amorphous GaZnO_x (Ga/Zn = 5/1), O atom (neighbours Ga at 1.84 Å (which has 3 O), Ga at 1.87 Å (4 O), Ga at 1.94 Å (5 O); 2.93 Å from the defect) at an O vacancy holding one H (charge 0; as H on metal; the missing O was bonded to 2 Ga and 1 Zn; nearest metals Ga at 1.7 Å, Ga at 1.8 Å, Zn at 2.4 Å, Ga at 2.9 Å and Ga at 3.1 Å) by HSE06 on r²SCAN geometries (remark: not checked against measurements; a learned potential made the glass; this form is never the stable one in HSE06) → A_iso(¹⁷O) -38.7 MHz, ¹⁷O hyperfine principal value (smallest in magnitude) -27.4 MHz, principal ¹⁷O hyperfine coupling constant of intermediate magnitude -27.8 MHz, largest-magnitude ¹⁷O A-tensor principal component -61.1 MHz
a-In–Ga–Zn–O with cation ratio In:Ga:Zn = 2:3:1, O atom (neighbours Ga at 2.05 Å (which has 5 O), In at 2.14 Å (5 O), In at 2.16 Å (6 O), In at 2.25 Å (4 O); 5.12 Å from the defect) at an O vacancy holding one H (charge 0; as H on metal; the missing O was bonded to 1 In and 2 Ga; nearest metals In at 2.0 Å, Zn at 2.2 Å, In at 3.1 Å, Ga at 3.2 Å and Ga at 3.2 Å) by DFT-r2SCAN (remark: not checked against measurements; a learned potential made the glass; this form is never the stable one in HSE06) → A_iso(¹⁷O) -68.3 MHz, ¹⁷O hyperfine principal value (smallest in magnitude) -56.3 MHz, principal ¹⁷O hyperfine coupling constant of intermediate magnitude -56.5 MHz, largest-magnitude ¹⁷O A-tensor principal component -92.2 MHz
a-In–Ga–Zn–O with cation ratio In:Ga:Zn = 1:3:6, O atom (neighbours Ga at 1.86 Å (which has 3 O), Ga at 1.90 Å (4 O), Zn at 2.15 Å (5 O), Zn at 2.22 Å (4 O); 2.67 Å from the defect) at an O vacancy (charge +1; the missing O was bonded to 1 In, 1 Ga and 2 Zn; nearest metals Ga at 1.9 Å, Zn at 2.0 Å, Zn at 2.3 Å, In at 2.8 Å and Ga at 3.5 Å) by HSE06 on r²SCAN geometries (remark: not checked against measurements; a learned potential made the glass; this form is never the stable one in HSE06) → A_iso(¹⁷O) -69.7 MHz, ¹⁷O hyperfine principal value (smallest in magnitude) -55.4 MHz, principal ¹⁷O hyperfine coupling constant of intermediate magnitude -56.0 MHz, largest-magnitude ¹⁷O A-tensor principal component -97.7 MHz
amorphous In-Ga-Zn oxide (In:Ga:Zn = 5:1:3), O atom (neighbours Zn at 1.87 Å (which has 3 O), Zn at 2.01 Å (4 O), In at 2.16 Å (5 O), In at 2.34 Å (6 O); 3.56 Å from the defect) at an O vacancy (charge +1; the missing O was bonded to 2 In, 1 Ga and 1 Zn; nearest metals Ga at 1.8 Å, Zn at 2.0 Å, In at 2.5 Å, In at 3.0 Å and Ga at 3.5 Å) by DFT-r2SCAN (remark: not checked against measurements; a learned potential made the glass; this form is never the stable one in HSE06) → A_iso(¹⁷O) -22.4 MHz, ¹⁷O hyperfine principal value (smallest in magnitude) -10.3 MHz, principal ¹⁷O hyperfine coupling constant of intermediate magnitude -10.5 MHz, largest-magnitude ¹⁷O A-tensor principal component -46.6 MHz
a-In–Ga–Zn–O with cation ratio In:Ga:Zn = 3:1:2, O atom (neighbours Zn at 1.99 Å (which has 4 O), Zn at 2.01 Å (5 O), In at 2.08 Å (6 O), Zn at 2.10 Å (5 O); H at 2.04 Å; 2.04 Å from the defect) at interstitial H (charge 0; as H on metal; nearest metals Zn at 1.7 Å, Zn at 1.9 Å, Zn at 2.7 Å, In at 3.0 Å and Zn at 3.1 Å) by HSE06 on r²SCAN geometries (remark: a learned potential made the glass; the structure isn't a minimum in HSE06; this form is never the stable one in HSE06) → A_iso(¹⁷O) -76.0 MHz, ¹⁷O hyperfine principal value (smallest in magnitude) -56.0 MHz, principal ¹⁷O hyperfine coupling constant of intermediate magnitude -56.0 MHz, largest-magnitude ¹⁷O A-tensor principal component -116 MHz
a-InGaZnO4 (low density, 4.75 g/cc), O atom (neighbours Ga at 1.82 Å (which has 4 O), Zn at 1.90 Å (4 O), In at 2.10 Å (4 O); 3.04 Å from the defect) at an O vacancy (charge +1; the missing O was bonded to 1 In and 1 Ga; nearest metals Ga at 1.9 Å, In at 1.9 Å, In at 3.2 Å, Zn at 3.5 Å and Zn at 3.9 Å) by LAK on r²SCAN geometries (remark: not checked against measurements; a learned potential made the glass; this form is never the stable one in HSE06) → A_iso(¹⁷O) -38.7 MHz, ¹⁷O hyperfine principal value (smallest in magnitude) -25.5 MHz, principal ¹⁷O hyperfine coupling constant of intermediate magnitude -25.7 MHz, largest-magnitude ¹⁷O A-tensor principal component -64.8 MHz
amorphous InGaO_x (In/Ga = 1/1), O atom (neighbours Ga at 1.87 Å (which has 4 O), Ga at 1.92 Å (4 O), In at 2.32 Å (6 O); 1.72 Å from the defect) at an O vacancy (charge +1; the missing O was bonded to 3 Ga; nearest metals Ga at 1.8 Å, Ga at 2.0 Å, Ga at 2.5 Å, In at 3.4 Å and Ga at 3.9 Å) by HSE06 on r²SCAN geometries (remark: not checked against measurements; a learned potential made the glass; it may ionize in a larger cell; this form is never the stable one in HSE06) → A_iso(¹⁷O) -101 MHz, ¹⁷O hyperfine principal value (smallest in magnitude) -92.0 MHz, principal ¹⁷O hyperfine coupling constant of intermediate magnitude -93.0 MHz, largest-magnitude ¹⁷O A-tensor principal component -118 MHz
a-In–Ga–Zn–O with cation ratio In:Ga:Zn = 5:1:6, O atom (neighbours Zn at 1.95 Å (which has 3 O), Zn at 2.15 Å (4 O), In at 2.18 Å (6 O), Zn at 2.20 Å (4 O); 2.6 Å from the defect) at an O vacancy holding one H (charge 0; as H on metal; the missing O was bonded to 2 In and 2 Zn; nearest metals Zn at 1.9 Å, Zn at 2.1 Å, In at 2.1 Å, In at 2.3 Å and In at 3.7 Å) by HSE06 on r²SCAN geometries (remark: not checked against measurements; a learned potential made the glass; this form is never the stable one in HSE06) → A_iso(¹⁷O) -23.7 MHz, ¹⁷O hyperfine principal value (smallest in magnitude) -10.9 MHz, principal ¹⁷O hyperfine coupling constant of intermediate magnitude -11.0 MHz, largest-magnitude ¹⁷O A-tensor principal component -49.2 MHz